Q: What does PBEsol give for tetragonal Co5 Cu2 O2 Pd1 [I4/mmm] (remark: doubtful: the cell and its end members may not have kept one structure)?
A: The formation energy referenced to the Pm-3m phases of Pd3CuO and Co3CuO is -7.828 meV/atom.